DFT results

crystal	symmetry	method	remark	result
KFe2S3	Cmcm	r²SCAN	-	elastic constant C$_{44}$ 5.7 GPa; elastic constant C$_{55}$ 11.7 GPa; elastic constant C$_{66}$ 10.3 GPa
Fe1 N3 Sr1	Cmcm, orthorhombic	r²SCAN	elastically unstable	elastic constant C$_{44}$ 41.4 GPa; elastic constant C$_{55}$ 6.0 GPa; elastic constant C$_{66}$ -2.7 GPa
LaPdGa2Al4	P4/mmm	r²SCAN	-	elastic constant C$_{11}$ 182 GPa; elastic constant C$_{12}$ 37.2 GPa; elastic constant C$_{13}$ 65.3 GPa; elastic constant C$_{33}$ 162 GPa; elastic constant C$_{44}$ 65.8 GPa; elastic constant C$_{66}$ 49.7 GPa
Ag3 C1 N3 O6 S1	P-1, triclinic	r²SCAN	-	elastic constant C$_{11}$ 37.2 GPa; elastic constant C$_{12}$ 28.4 GPa; elastic constant C$_{13}$ 28.9 GPa; elastic constant C$_{22}$ 40.9 GPa; elastic constant C$_{23}$ 33.8 GPa; elastic constant C$_{33}$ 62.2 GPa
In1 P2 Se6 Tl1	P-1, triclinic	r2SCAN+rVV10	-	elastic constant C$_{24}$ -1.6 GPa; elastic constant C$_{25}$ -0.5 GPa; elastic constant C$_{26}$ -3.4 GPa; elastic constant C$_{34}$ 9.3 GPa; elastic constant C$_{35}$ -3.2 GPa; elastic constant C$_{36}$ 2.2 GPa
C$_{5}$H$_{7}$AgO$_{2}$	P2$_{1}$/c, monoclinic	r2SCAN+rVV10	-	elastic constant C$_{46}$ -2.9 GPa
Rh5 Sn1	Cmmm, orthorhombic	r²SCAN	-	elastic constant C$_{44}$ 132 GPa; elastic constant C$_{55}$ 131 GPa; elastic constant C$_{66}$ 117 GPa
Ag2 Ga2 S3 Te1	C2, monoclinic	r²SCAN	-	elastic constant C$_{44}$ 22.8 GPa; elastic constant C$_{55}$ 17.1 GPa; elastic constant C$_{66}$ 25.5 GPa; elastic constant C$_{15}$ -9.8 GPa; elastic constant C$_{25}$ 0.4 GPa; elastic constant C$_{35}$ 4.7 GPa
Rh3 Sn5 Tb2	Cmc2$_{1}$, orthorhombic	r²SCAN	-	elastic constant C$_{11}$ 182 GPa; elastic constant C$_{12}$ 82.2 GPa; elastic constant C$_{13}$ 94.4 GPa; elastic constant C$_{22}$ 174 GPa; elastic constant C$_{23}$ 66.6 GPa; elastic constant C$_{33}$ 158 GPa
Ba3NF3	P21/m	r²SCAN	-	elastic constant C$_{44}$ 22.4 GPa; elastic constant C$_{55}$ 14.8 GPa; elastic constant C$_{66}$ 27.4 GPa; elastic constant C$_{15}$ -7.8 GPa; elastic constant C$_{25}$ -1.0 GPa; elastic constant C$_{35}$ -0.8 GPa
Ca4 Mg3 Zn2	C2/m, monoclinic	r²SCAN	-	elastic constant C$_{44}$ 26.0 GPa; elastic constant C$_{55}$ 12.5 GPa; elastic constant C$_{66}$ 28.7 GPa; elastic constant C$_{15}$ -1.2 GPa; elastic constant C$_{25}$ -1.5 GPa; elastic constant C$_{35}$ 7.0 GPa
Ag1 S1 Sb1 Se1	R3m, rhombohedral	r2SCAN+rVV10	-	elastic constant C$_{11}$ 78.8 GPa; elastic constant C$_{12}$ 75.0 GPa; elastic constant C$_{13}$ 16.7 GPa; elastic constant C$_{33}$ 44.1 GPa; elastic constant C$_{44}$ 11.9 GPa; elastic constant C$_{14}$ -5.4 GPa
Cu2 La4 Ni5	P2/m, monoclinic	r²SCAN	-	elastic constant C$_{44}$ 22.8 GPa; elastic constant C$_{55}$ 29.3 GPa; elastic constant C$_{66}$ 13.6 GPa; elastic constant C$_{15}$ -10.8 GPa; elastic constant C$_{25}$ 0.4 GPa; elastic constant C$_{35}$ -2.9 GPa
hafnium tritelluride (HfTe$_{3}$)	P2$_{1}$/m, monoclinic	r2SCAN+rVV10	-	elastic constant C$_{11}$ 120 GPa; elastic constant C$_{12}$ 11.1 GPa; elastic constant C$_{13}$ 10.1 GPa; elastic constant C$_{22}$ 85.2 GPa; elastic constant C$_{23}$ 16.0 GPa; elastic constant C$_{33}$ 48.6 GPa
Mn1 O8 V3	Cm, monoclinic	r2SCAN+U	-	elastic constant C$_{44}$ 46.9 GPa; elastic constant C$_{55}$ 48.8 GPa; elastic constant C$_{66}$ 56.6 GPa; elastic constant C$_{15}$ 0.0 GPa; elastic constant C$_{25}$ -3.4 GPa; elastic constant C$_{35}$ 13.1 GPa
Ag1 Sc1 Se3 Sr1	C2/m, monoclinic	r²SCAN	-	elastic constant C$_{11}$ 99.0 GPa; elastic constant C$_{12}$ 31.6 GPa; elastic constant C$_{13}$ 42.0 GPa; elastic constant C$_{22}$ 103 GPa; elastic constant C$_{23}$ 39.1 GPa; elastic constant C$_{33}$ 92.3 GPa
C$_{5}$H$_{4}$O$_{2}$N$_{4}$	P-1, triclinic	r2SCAN+rVV10	-	elastic constant C$_{45}$ 6.3 GPa; elastic constant C$_{46}$ -3.0 GPa; elastic constant C$_{56}$ -4.5 GPa
aluminium tetraoxycarbide (Al$_{4}$CO$_{4}$)	Cmc2$_{1}$, orthorhombic	r²SCAN	-	elastic constant C$_{44}$ 90.9 GPa; elastic constant C$_{55}$ 78.9 GPa; elastic constant C$_{66}$ 65.8 GPa
Ir1 La1 O6 Sr2	R-3, rhombohedral	r²SCAN	-	elastic constant C$_{11}$ 215 GPa; elastic constant C$_{12}$ 112 GPa; elastic constant C$_{13}$ 88.9 GPa; elastic constant C$_{33}$ 171 GPa; elastic constant C$_{44}$ 38.0 GPa; elastic constant C$_{14}$ -23.8 GPa
C26H22Bi2Br6S4	P-1	r2SCAN+rVV10	-	elastic constant C$_{24}$ 1.8 GPa; elastic constant C$_{25}$ 2.2 GPa; elastic constant C$_{26}$ 0.8 GPa; elastic constant C$_{34}$ 0.5 GPa; elastic constant C$_{35}$ 2.8 GPa; elastic constant C$_{36}$ 1.9 GPa
Ca2Al2O5	Fmmm	r²SCAN	-	elastic constant C$_{11}$ 249 GPa; elastic constant C$_{12}$ 76.0 GPa; elastic constant C$_{13}$ 119 GPa; elastic constant C$_{22}$ 198 GPa; elastic constant C$_{23}$ 131 GPa; elastic constant C$_{33}$ 246 GPa
Mo1 W3	Cm, monoclinic	r²SCAN	-	elastic constant C$_{11}$ 507 GPa; elastic constant C$_{12}$ 227 GPa; elastic constant C$_{13}$ 190 GPa; elastic constant C$_{22}$ 510 GPa; elastic constant C$_{23}$ 192 GPa; elastic constant C$_{33}$ 545 GPa
Bi3 F1 Sr5	I4/mcm, tetragonal	r2SCAN+rVV10	-	elastic constant C$_{11}$ 63.4 GPa; elastic constant C$_{12}$ 17.3 GPa; elastic constant C$_{13}$ 23.2 GPa; elastic constant C$_{33}$ 55.3 GPa; elastic constant C$_{44}$ 24.0 GPa; elastic constant C$_{66}$ 30.6 GPa
Al3 As1 Se3	Cm, monoclinic	r2SCAN+rVV10	-	elastic constant C$_{44}$ 34.4 GPa; elastic constant C$_{55}$ 24.6 GPa; elastic constant C$_{66}$ 18.4 GPa; elastic constant C$_{15}$ -1.1 GPa; elastic constant C$_{25}$ 5.3 GPa; elastic constant C$_{35}$ -12.5 GPa